Computed values

Within HSE06, N on O's site with added H near the interface of amorphous Al2O3 on ZnO(11-20) (z = 2.3 Å into ZnO, with z = 0 at interface 1) (remark: one site in one model; the passivant doesn't stay bonded at the defect; an unsure charge correction; this method missed its lab check) is found to have a transition level above valence band of ZnO (+4/+3) of 0.29 eV.